DFT results

rVV10 gives C18H10Cl2O2S2 (space group P-1) (at 4.5 GPa) (remark: doubtful: the cell isn't fully relaxed) a conduction-band effective mass of 4.21 mₑ.
SevenNet-l3i5 (machine-learned potential) gives Ba2IrO4 (space group I4/mmm) a ΔHf of -1.86 eV atom⁻¹.
sX-LDA predicts that Mg4Se5Zn (space group R3m, rhombohedral) has a computed lowest direct bandgap of 2.768 eV.
AM05 predicts that Cu2Cr3SbSe8 (space group R-3m) (spins parallel) has a largest local spin magnetic moment μ_spin of 2.965 μB.